DFT results

IrPtAl4 (C2/m) by MS0 -> cell volume per atom 14.2 A^3/atom
Al₆Sn₅ (R-3c) by MACE-MPA-0 (machine-learned potential) -> cell volume per atom 25.8 A^3/atom